Simulation summary

Task: estimate the DFT-r2SCAN result for orthorhombic PdPtSb [Pnma].
Answer: ρλ product along the least favorable axis 22.1 ×10⁻¹⁶ Ω m²

Q: What does r2SCAN+rVV10 give for orthorhombic SrSb2 [Pnma]?
A: The ρλ product along the least favorable axis is 260 ×10⁻¹⁶ Ω m².

Q: What does DFT-r2SCAN give for orthorhombic Zr2Ti [Cmcm]?
A: The ρλ product along the least favorable axis is 34.7 ×10⁻¹⁶ Ω m².

Task: estimate the DFT-r2SCAN result for tetragonal Hf3Pd5 [P4/mmm].
Answer: ρλ product along the least favorable axis 23.7 ×10⁻¹⁶ Ω m²

Q: What does DFT-r2SCAN give for monoclinic Zr2V4Ga3C3 [C2/c]?
A: The ρλ product along the least favorable axis is 46.5 ×10⁻¹⁶ Ω m².

Task: estimate the DFT-r2SCAN result for orthorhombic La2Ni2Si [Immm].
Answer: ρλ product along the least favorable axis 28.0 ×10⁻¹⁶ Ω m²

Q: What does DFT-r2SCAN give for Pd4GeP [Pnma]?
A: The ρλ product along the least favorable axis is 26.9 ×10⁻¹⁶ Ω m².

Task: estimate the r2SCAN+rVV10 result for monoclinic Cu2ScTe3 [P21/m].
Answer: ρλ product along the least favorable axis 114 ×10⁻¹⁶ Ω m²

Task: estimate the DFT-r2SCAN result for orthorhombic ScNiSn3 [Cmmm].
Answer: ρλ product along the least favorable axis 83.8 ×10⁻¹⁶ Ω m²

Q: What does DFT-r2SCAN give for orthorhombic ScPtP [Pnma]?
A: The ρλ product along the least favorable axis is 186 ×10⁻¹⁶ Ω m².

Task: estimate the DFT-r2SCAN result for monoclinic Ag3Zn8 [C2/m].
Answer: ρλ product along the least favorable axis 14.2 ×10⁻¹⁶ Ω m²

Task: estimate the r2SCAN+rVV10 result for monoclinic La4Te3 [C2/m].
Answer: ρλ product along the least favorable axis 40.5 ×10⁻¹⁶ Ω m²

Task: estimate the DFT-r2SCAN result for monoclinic Pt5Si [C2/m].
Answer: ρλ product along the least favorable axis 14.1 ×10⁻¹⁶ Ω m²

Q: What does DFT-r2SCAN give for tetragonal La2Ni3IrAs4 [P-4m2]?
A: The ρλ product along the least favorable axis is 35.6 ×10⁻¹⁶ Ω m² and the transport spin polarisation is 30 %.

Task: estimate the DFT-r2SCAN result for orthorhombic ScZr2Zn [Immm].
Answer: ρλ product along the least favorable axis 19.9 ×10⁻¹⁶ Ω m²

Q: What does DFT-r2SCAN give for orthorhombic Mg2TiPd3 [Cmmm]?
A: The ρλ product along the least favorable axis is 13.1 ×10⁻¹⁶ Ω m².

Q: What does DFT-r2SCAN give for rhombohedral YRh2PdGa4 [R-3m]?
A: The ρλ product along the least favorable axis is 29.6 ×10⁻¹⁶ Ω m².

Task: estimate the DFT-r2SCAN result for Ni3RhSi2 [Pmc21].
Answer: ρλ product along the least favorable axis 37.0 ×10⁻¹⁶ Ω m²

Q: What does DFT-r2SCAN give for tetragonal MnPd7As2 [I4/mmm]?
A: The ρλ product along the least favorable axis is 17.5 ×10⁻¹⁶ Ω m² and the transport spin polarisation is 20 %.

Q: What does DFT-r2SCAN give for tetragonal ordered LaMg0.2Zn0.8 [P4/mmm]?
A: The ρλ product along the least favorable axis is 23.4 ×10⁻¹⁶ Ω m².

Task: estimate the r2SCAN+rVV10 result for rhombohedral Y8PTe4S3 [R-3m].
Answer: ρλ product along the least favorable axis 90.0 ×10⁻¹⁶ Ω m²

Task: estimate the DFT-r2SCAN result for tetragonal Ba8RhPd5 [I-4].
Answer: ρλ product along the least favorable axis 35.6 ×10⁻¹⁶ Ω m²

Q: What does DFT-r2SCAN give for monoclinic Sr2PdGa2 [C2/m]?
A: The ρλ product along the least favorable axis is 52.9 ×10⁻¹⁶ Ω m².

Task: estimate the r2SCAN+rVV10 result for orthorhombic NaPbBi [Cmc21].
Answer: ρλ product along the least favorable axis 97.3 ×10⁻¹⁶ Ω m²

Task: estimate the DFT-r2SCAN result for YSc5 [R32].
Answer: ρλ product along the least favorable axis 29.6 ×10⁻¹⁶ Ω m² and transport spin polarisation 13 %

Q: What does DFT-r2SCAN give for monoclinic Fe5Rh2Pd2 [C2/m]?
A: The ρλ product along the least favorable axis is 13.2 ×10⁻¹⁶ Ω m² and the transport spin polarisation is 55 %.

Q: What does DFT-r2SCAN give for tetragonal La2Rh4SnAs3 [P-4m2]?
A: The ρλ product along the least favorable axis is 23.0 ×10⁻¹⁶ Ω m².

Task: estimate the DFT-r2SCAN result for tetragonal MgCu4Zn8 [I4/mmm].
Answer: ρλ product along the least favorable axis 19.2 ×10⁻¹⁶ Ω m²

Task: estimate the DFT-r2SCAN result for tetragonal Ba4Ag2O [I4/mmm].
Answer: ρλ product along the least favorable axis 51.3 ×10⁻¹⁶ Ω m²

Q: What does r2SCAN+rVV10 give for Ca2Zn2I [P63/mmc]?
A: The ρλ product along the least favorable axis is 252 ×10⁻¹⁶ Ω m².

Q: What does DFT-r2SCAN give for YRh4Zn3 [P4/mmm]?
A: The ρλ product along the least favorable axis is 12.3 ×10⁻¹⁶ Ω m².

Q: What does DFT-r2SCAN give for orthorhombic ScRuRhAl [Pmmm]?
A: The ρλ product along the least favorable axis is 12.9 ×10⁻¹⁶ Ω m².